Crystal, Case, Theory, Remark, Result
low-cristobalite SiO₂(101) with 4.9 single silanol groups per square nanometre, "reaction O-H* + SiMe3Cl + NH3 → O-SiMe3* + NH3·HCl (first ligand exchange), 1.63 nm² cell", rev-vdW-DF2//r2SCAN+rVV10, not checked against measurements, "co-adsorption energy of both molecules before reaction (negative if bound) -1.14 eV; reaction energy (from the separated reactants to the adsorbed products, before desorption) -1.63 eV"
fully CH₃-capped Si(111) (1:1 ratio of CH₃ to top-layer Si), "etch step (*Si)3Si(CH3) + HF(g) + HF(g) → (*Si)2SiF(CH3) + *SiH + HF(g) (HF breaking the Si-Si back bond, with a second HF as the proton's relay), 1.15 nm² cell", r2SCAN+rVV10, not checked against measurements, "co-adsorption energy of both molecules before reaction (negative if bound) -0.54 eV; reaction energy (from the separated reactants to the separated products) 0.08 eV; reaction energy (from the separated reactants to the separated products, at the best site found) -0.07 eV; reaction energy (from the separated reactants to the adsorbed products, before desorption) -0.27 eV"
fluorinated (111) surface of bixbyite In₂O₃ bearing 3.4 bridging fluorine atoms per square nanometer, "etch step *InF2 + *O + HF(g) + HF(g) → *InF2-F + *O-H + HF(g) (HF splitting its H-F bond over InF2 and O, with a second HF as the proton's relay), 1.78 nm² cell", RPBE//r2SCAN+rVV10, not checked against measurements, "co-adsorption energy of both molecules before reaction (negative if bound) -0.69 eV; reaction energy (from the separated reactants to the separated products) -0.43 eV; reaction energy (from the separated reactants to the adsorbed products, before desorption) -0.89 eV; desorption energy of the gaseous product 0.46 eV"
β-Si3N4(0001) with 6.0 NH2 and 6.0 NH per nm², "etch step (*N)2(*NH)SiF + HF(g) + H2O(g) → (*N)2SiF2···*NH2 + H2O(g) (HF adding across the Si-N back bond (to *NH), with H2O as the proton's relay; biaxially strained by +4%), 1.62 nm² cell", RPBE//r2SCAN+rVV10, not checked against measurements, "co-adsorption energy of both molecules before reaction (negative if bound) -0.69 eV; reaction energy (from the separated reactants to the separated products) 0.52 eV; reaction energy (from the separated reactants to the adsorbed products, before desorption) 0.39 eV; desorption energy of the gaseous product 0.13 eV"